Simulation summary

We ran r2SCAN ΔSCF on r2SCAN+rVV10 geometries on a surface Hf atom (bonded to 5 O, and to Cl of the adsorbate; 0.6 Å below the adsorbate-free surface's top heavy atom) beside intact adsorbed HfCl4 on pristine monoclinic HfO$_2$(001) (coverage 0.95 per nm²) (remark: its lab check passed, but had no case like this; the surface is metastable, as it has a lower form; partly dissociated, with a bond stretched by over 18%; a bond of the surface opens; less sure for a transition metal in a compound) and found that its core-level Hf 4f7/2 binding-energy shift (relative to the substrate's own line) is 0.21 eV, its initial-state part of the Hf 4f7/2 shift (relative to the substrate's own line) is 0.11 eV and its final-state (screening) part of the Hf 4f7/2 shift (relative to the substrate's own line) is 0.10 eV.